DFT (r2SCAN) predicts that an O atom (bonded to 2 In and 1 Ga; 3.17 Å from the defect) at an O vacancy holding one H (charge -1; as H on metal; the missing O was bonded to 2 In and 1 Ga; nearest metals In at 1.9 Å, In at 2.5 Å, Ga at 3.1 Å, Ga at 3.7 Å and Ga at 3.8 Å) in InGaZnO4 in the amorphous phase (remark: such values missed their lab check; a learned potential made the glass; it may ionize in a larger cell; metals trap two of the electrons, and in HSE06 such forms are almost never as stable as charge +1) has a ¹⁷O quadrupole coupling constant (C_Q) of 4.33 MHz and an electric field gradient asymmetry parameter of 0.04. rev-vdW-DF2 predicts that inward hopping of Cl at the Si termination of NiSi2(111) (2.0 Cl atoms/nm², from its most stable site on the surface to that up to 2.58 Å deep) (remark: not checked against measurements; a lower route may have been missed; rough, as the saddle is mainly a motion of other atoms; the saddle leads to a state with a displaced host atom) has a ZPE-corrected barrier minus uncorrected barrier of 0.01 eV and a pre-exponential factor at 300 °C of 6.8e+11 s⁻¹.